First-principles data

Crystal, Space group, Method, Density of electronic states g(E) within roughly 0.4 eV on either side of the Fermi level [states/eV per atom], Near-EF spin polarization [%], Maximum site-projected spin moment [μB]
rhombohedral Ge2MnSe4, "R-3m, no. 166", r2SCAN+rVV10, 0.340, 42.47, 3.938